{"compound": "anatase titania", "space_group": "I4_1/amd, #141", "system": "Co_Ti defect, charge +1, spin 1, about Cs symmetry, nucleus: Ti with 6 O at 1.94 to 2.00 Å, 3.01 Å from the atom with the most spin", "method": "PBEsol on HSE06 geometries", "remark": "hardly checked against measurements for such a metal; a lower, rearranged state exists; another electronic state than HSE06's", "isotropic HFCC of titanium-47 [MHz]": -0.62, "axial component of the ⁴⁷Ti hyperfine tensor, (A∥ − a_iso)/2 [MHz]": -0.17}